Computed values

r²SCAN run on Li5NbO5 (C2/m), (010) surface, ending in Li5NbO5 over Li5NbO5 finished: surface energy = 0.7 J/m²
r²SCAN with HSE06 band edges run on Ag₃AsS₄ (Pmn2₁, no. 31), S antisite on the As site, in the growth environment that most promotes this defect finished: formation energy with Fermi level in mid gap = 1.76 eV
PBE0 run on rutile SnO₂, C incorporated on the O sublattice (remark: C_O(+6) may not be converged; C_O(+4) may not be converged; the host may rearrange around C_O(+4); the host may rearrange around C_O(+6)) finished: transition level above valence band (+6/+4) = 1.52 eV
r²SCAN run on MgCuAs (P4/nmm), (101) surface, ending in Mg over Cu finished: tensile surface stress averaged over directions = -0.4 N/m
r²SCAN run on ScMnGe (P-62m), dilute V solute (remark: it replaces Sc; with a chemical potential of -1.67 eV for the replaced atom) finished: heat of solution from its element = -0.45 eV
r²SCAN with HSE06 band edges run on perovskite KMgF3 (Pm-3m), F vacancy finished: unpaired electrons (charge +1) = 0.00, unpaired electrons (charge 0) = 1, unpaired electrons (charge -1) = 0.00
r²SCAN run on GaPtZr (P-62m, no. 189), neutral Ga vacancy defect, Ga-rich growth conditions (remark: Another defect let the crystal relax to a form that is 8 meV per atom lower, so the crystal may be unstable, though in a metal so small a gain may come from the sampling of k-points) finished: unrelaxed formation energy = 2.71 eV, change of net moment = 0.0 μB
r²SCAN with HSE06 band edges run on Zr₃SiO₈ (I-42m, no. 121), Nb incorporated on the Zr sublattice, crystallographic site 4d, (x, y, z) = (0, 0.5, 0.25) finished: transition level above valence band (0/-1) = 4.44 eV, transition level below conduction band (0/-1) = 1.22 eV